When a neutral Hf vacancy in CaHfNi2C2 (P-4m2) (24-atom cell) is calculated with PBEsol, the DOS near EF (about ±0.4 eV) is 0.446 states/eV per atom.
We ran PBEsol on ordered PtCd0.5Zn0.5 (P4/mmm) and found that its DOS near EF (about ±0.4 eV) is 0.238 states/eV per atom.
When gallium substituting for silicon (Ga(Si)) in ordered TiSi0.5Ge0.5 (Pmmm) (25% Ga-doped) is calculated with PBE, the DOS near EF (about ±0.4 eV) is 0.612 states/eV per atom.
We ran r2SCAN on phosphorus substituting for carbon (P(C)) (next to 6 Ta) in Zr3Ta4C7 (C2/m) (4.76% P-doped) and found that its DOS near EF (about ±0.4 eV) is 0.277 states/eV per atom.